[r2SCAN] H at an interstitial site in amorphous In-Si-Zn oxide (In:Si:Zn = 3:1:2 at. ratio), charge -1, with H bonded to In at 1.79 Å, In at 2.35 Å, and 2.67 Å from the nearest O (remark: a learned potential made the glass; this method's wavenumbers just missed their lab check): highest harmonic wavenumber of H = 1550 1/cm, Bader charge on H = -0.41 e
[HSE06] rutile SnO₂ (space group P4₂/mnm, #136), O vacancy adjacent to a Zn atom occupying a Sn lattice site (V_O–Zn_Sn), charge +1, spin 1/2, about Cs symmetry, nucleus: Sn with 6 O at 2.02 to 2.15 Å, 2.15 Å from the atom with the most spin: spin density integrated over the atom's Voronoi cell = -0.006 electrons, s-orbital spin population in the atom's PAW sphere = -0.004 electrons, atomic p spin population ρp (PAW sphere) = -0.007 electrons, integrated d spin density inside the atomic PAW sphere = -0.002 electrons, atomic f spin population ρf (PAW sphere) = 0.001 electrons
[finite-field PBEsol] α-cristobalite SiO2(101) with 4.9 single silanols per nm², those unreacted O-H bonds that were held in place (4 per cell) around the step O-HfCl3* + NH3 → O-HfCl2(NH2)* + HCl (earlier: HfCl4 binds at O-H and loses Cl as HCl), 1.6 nm² cell (remark: not checked against measurements; another conformer than in r2SCAN+rVV10; the product may have lower forms; each bond is taken as a local mode): total integrated IR intensity of their stretching bands after the step (out-of-plane polarization) = 105 km/mol
[r2SCAN] GaAs (space group F4̄3m, #216), ordered substitutional alloy with Cd occupying 1/8 of the Ga sites, neutral Ga7CdAs8 cell of symmetry F-43m, in shear on (111) along [11-2], other stresses relaxed: true stress in shear at 21% strain = 4.36 GPa, true stress in shear at 24.5% strain = 4.78 GPa, true stress in shear at 28% strain = 5.13 GPa, true stress in shear at 31.5% strain = 5.38 GPa, true stress in shear at 35% strain = 5.52 GPa, true stress in shear at 38.5% strain = 5.52 GPa
[optB88-vdW//rev-vdW-DF2] SiH₃SiHSiH₃/PtSi(011) (b < a < c setting, Si-terminated) with 5.1 F/nm² preadsorbed, 1.58 nm² cell (remark: the same calculation in rev-vdW-DF2 missed its lab check on clean surfaces): formation energy (reference species: SiH₄(g), H₂(g)) = -0.48 eV, ΔE_ads relative to the clean surface (positive = weaker adsorption) = 0.71 eV
[r2SCAN-D4/SMD//B3LYP-D4] cleavage of the Si–H bond in the Si(SiH₃)₃–H cluster model of silicon by F⁻ in aqueous solution, 1 further explicit water, etchant at 1 mol/L, associative path (remark: this method missed its lab check; with so few waters the barrier may be far off): effective activation Gibbs energy at 25 °C (maximum rise above the lowest preceding minimum, reactants included) = 67.2 kJ mol⁻¹, lg(k/s⁻¹) per bond from Eyring theory at 25 °C and c(etchant) = 1 mol/L = 1.0
[HSE06] diamond cubic Si, Te on a lattice site adjacent to Ge on a lattice site (Te_Si–Ge_Si), charge +1, spin 1/2, about C3v symmetry, nucleus: Si with 4 Si at 2.35 to 2.36 Å, 5.73 Å from the atom with the most spin, mean of 3 alike (remark: probably depends on the cell's size; sensitive to the k-mesh): spin density integrated over the atom's Voronoi cell = 0.005 electrons, s-orbital spin population in the atom's PAW sphere = 0.002 electrons, atomic p spin population ρp (PAW sphere) = 0.001 electrons
[PBEsol ΔSCF on HSE06 geometries] bilayer of a-ZrO₂ on top of a-Al₂O₃, O atom (bonded to 3 Al at 1.78 to 1.84 Å; 3.4 Å from the defect's centre; 4.6 Å into the amorphous Al2O3 from the other interface) at an O vacancy (charge +2; 5.2 Å into the amorphous Al2O3 from the interface) in a stack (remark: atoms' shifts narrowly missed their lab check; one small model of the interface; includes a wider rearrangement of the stack): change in the same atom's O 1s binding energy on introducing the defect = 1.64 eV, O 1s initial-state shift referenced to the same atom without the defect = 1.39 eV, contribution of final-state screening to the oxygen 1s XPS shift compared with the same atom without the defect = 0.25 eV
[r2SCAN] amorphous InZnO_x (In/Zn = 1/3), Zn atom (bonded to 4 O; 3.12 Å from the defect) at an O vacancy (charge +2; the missing O was bonded to 1 In and 3 Zn; nearest metals Zn at 2.3 Å, Zn at 2.3 Å, Zn at 2.5 Å, In at 2.5 Å and Zn at 3.1 Å) (remark: such values missed their lab check; a learned potential made the glass; includes a lasting rearrangement of the glass): C_Q (e²qQ/h) of ⁶⁷Zn = -14.7 MHz, EFG tensor asymmetry = 0.61
[rev-vdW-DF2] CHCCHO* + O* -> CHCCO* + OH* on Rh (100) (remark: this method missed its lab check): activation barrier with respect to the separately adsorbed reactants = 1.20 eV
[CCSD(T)//ωB97X-D3(BJ)] gas-phase dissociative electron attachment e⁻ + ZnMePh → ZnPh + CH3⁻ (remark: not checked against measurements): thermochemical threshold at 0 K = 3.17 eV
[r2SCAN+rVV10] rearranged form of fluorinated α-Al2O3(1-102), with terminal F and bridging F, after replacing 3.3 O per nm² by 2 F each, 1.22 nm² cell (remark: a rebuilt layer, which a real surface needn't reach): ⟨q_Bader⟩, added F, CN_Al = 2 = -0.90 e, d(F-Al), mean for added F bonded to 2 Al = 1.829 Å
[TASK] substitutional gallium (Ga_Al) near the interface in an amorphous Al₂O₃-on-In₃GaZn₂O₈ stack, both layers amorphous, 0.6 Å into the amorphous Al2O3 from interface 2, at a site bonded to 5 O (remark: one site in one model; shallow levels aren't counted): stable charge state q for any EF in the a-In₃GaZn₂O₈ gap = 0.00 e
[r2SCAN] Al₃Hf (space group I4/mmm, #139), free-standing (112) slab, 1.17 nm thick,, D022 structure, 5 atomic layers, 300 K, current along [1-10] (remark: not checked against measurements): ballistic electrical conductance per unit transverse length = 5.34 G₀/nm, conductance per unit cross-section in the ballistic limit = 0.353 ×10¹⁵ S/m², Sharvin conductance per unit area relative to the bulk value = 0.757, conductivity ratio σ/σ_bulk assuming equal, constant relaxation times = 0.453
[r2SCAN] an O vacancy near the interface of SiO2 on the polar faces of 4H-SiC (model 3), 5.3 Å into the amorphous SiO2 from interface 1, the Si face, (0001), of 4H-SiC against SiO2, at a site bonded to 2 Si (remark: one site in one model; shallow levels aren't counted): q(EF = E_VBM), 4H-SiC = 2 e, stable charge state for EF at the 4H-SiC conduction band minimum = 0.00 e
[transition-state theory with Eckart tunneling on PW6B95-D3(BJ)//ωB97X-D3(BJ)] the gas-phase protolysis Pt(NH2)F5 + NH3 → Pt(NH2)2F4 + HF (remark: the same calculation in ωB97M-V missed its lab check on rates; needs a change of spin, so may be far slower; overstated, as the saddle lies below the reactants; a path in another spin may be far faster; strong spin-orbit coupling is left out): log10 k (k in cm³ molecule⁻¹ s⁻¹, 100 °C, triplet path, high-pressure limit) = -13.1, log10 k (k in cm³ molecule⁻¹ s⁻¹, 200 °C, triplet path, high-pressure limit) = -12.9, log10 k (k in cm³ molecule⁻¹ s⁻¹, 300 °C, triplet path, high-pressure limit) = -12.7, log10 k (k in cm³ molecule⁻¹ s⁻¹, 400 °C, triplet path, high-pressure limit) = -12.6
[optB88-vdW//rev-vdW-DF2] MoOCl₃ adsorbed on Mo(110) already carrying 7.1 CH₃ adsorbates per square nanometre, 1.12 nm² cell (remark: the same calculation in rev-vdW-DF2 missed its lab check on clean surfaces; the layer rearranges into a higher form than its reference, and a lower one may exist; an adsorbed state may be short-lived; it may split as it lands): ΔE_ads relative to the clean surface (positive = weaker adsorption) = 2.61 eV
[r2SCAN on HSE06 geometries] 3C-SiC, Co atom occupying a Si lattice site (Co_Si), 3C polytype, charge -1, spin 2, about D2d symmetry, nucleus: C with 3 Si at 1.85 Å and 1 Co at 1.99 Å, 1.99 Å from the atom with the most spin, mean of 4 alike (remark: in a test radical the isotropic part was over 25% off the all-electron value): isotropic ¹³C hyperfine coupling constant = 10.3 MHz, axial component b of the carbon-13 hyperfine tensor (A∥ = a + 2b) = 4.27 MHz
[r2SCAN] amorphous InZnO_x (In/Zn = 2/1), In atom (bonded to 5 O; 2.73 Å from the defect) at an O vacancy holding one H (charge +1; as H on metal; the missing O was bonded to 3 In and 1 Zn; nearest metals In at 2.1 Å, Zn at 2.4 Å, In at 2.6 Å, In at 2.7 Å and In at 3.0 Å) (remark: not checked against measurements; a learned potential made the glass; includes a lasting rearrangement of the glass; without the cell's charged background, about 0.2 eV higher per unit of positive charge; with the core hole its sign may differ): In 1s binding energy shift without final-state effects, relative to the In average in the defect-free film = 0.17 eV, initial-state chemical shift of the In 1s XPS binding energy from the same atom's defect-free value = 0.18 eV
[transition-state theory with Eckart tunneling on r2SCAN-D4//ωB97X-D3(BJ)] homogeneous gas-phase protolytic reaction between Si(CH₃)₃(OH) and H₂O producing Si(CH₃)₂(OH)₂ and CH₄ (remark: the same calculation in ωB97M-V missed its lab check on rates): decadic logarithm of the reaction rate constant in cm³ per molecule per second at 100 °C in the high-pressure limit = -36.9, decadic logarithm of the reaction rate constant in cm³ per molecule per second at 200 °C in the high-pressure limit = -32.3, decadic logarithm of the reaction rate constant in cm³ per molecule per second at 300 °C in the high-pressure limit = -29.2, decadic logarithm of the reaction rate constant in cm³ per molecule per second at 400 °C in the high-pressure limit = -27.0
[DD-r2SCAN] cubic GaP, Ir atom occupying a Ga lattice site (Ir_Ga), net spin 0 μB at charge +2 and 1 μB at charge +1 (remark: such values missed their lab check): photon energy of vertical emission on electron capture at charge +2, if radiative = 1.92 eV, optical ionization energy (vertical) for electron detrapping from charge +1 = 2.28 eV, vertical emission energy for radiative hole capture at charge state +1 = 0.07 eV, vertical optical transition energy for hole ionization at q = +2 = 0.43 eV
[spin-polarized r2SCAN+rVV10 on geometries relaxed without spin] Ag(001) top electrode / P4mm PbTiO₃(001) / SrO-terminated SrRuO₃(001) bottom electrode stack under short-circuit conditions, 17 cation planes thick, ending in TiO2, cubic perovskite SrRuO3 and fcc Ag strained to fit the film, abrupt single-domain model, polarized away from the top interface (remark: the same calculation in HSE06 missed its lab check; the top electrode is strained by up to 5.0%; sensitive to the k-mesh; carriers spilled into the film in r2SCAN+rVV10, so barriers and fields reflect a pinned band edge, not the interface): Φn (P pointing away from the interface) = 0.86 eV, conduction-band offset from the electrode Fermi level (P toward the interface) = -0.37 eV, EF − EV at the interface that the polarisation points away from = 1.11 eV, hole Schottky barrier height with polarization pointing toward the interface = 2.35 eV
[r2SCAN on HSE06 geometries] wurtzite AlN, K atom occupying an Al lattice site (K_Al), charge -1, spin 1/2, about Cs symmetry, nucleus: K with 5 N at 2.29 to 3.10 Å, part of the defect, 2.29 Å from the atom with the most spin: eQV_zz/h for the potassium-39 nucleus = 5.22 MHz, spin density integrated over the atom's Voronoi cell = 0.049 electrons
[HSE06 on r2SCAN geometries] titanium-doped Ga₂O₃ in the α (R-3c) phase (Ti on 3.12% of Ga sites, 1.3×10²¹ Ti atoms per cm³), periodic array of neutral dopants, at the undoped r2SCAN lattice, site symmetry 1, no spin-orbit coupling (remark: not checked against measurements; another form is close in energy, and other methods may prefer it): ⟨E⟩ − E_VBM of the lowest minority-spin Ti d conduction-band level = 6.94 eV, minimum energy of the lowest spin-minority Ti d level in the CB, measured from the valence band maximum = 6.84 eV, top of the lowest spin-minority Ti d-derived band in the CB, measured from the VBM = 7.15 eV, filling of the lowest minority-spin Ti d level in the conduction band = 0.0 %, localisation on the Ti atom of the lowest minority-spin Ti d band in the conduction band = 70 %